formula & symmetry & theory & largest screened d-shell local moment in the paramagnetic phase [Bohr magnetons] & largest equal-time local magnetic moment of any d shell [Bohr magnetons] \\
\hline
CoMnNiTl & F$\bar{4}$3m & PBEsol+DMFT & 3.717 & 3.838 \\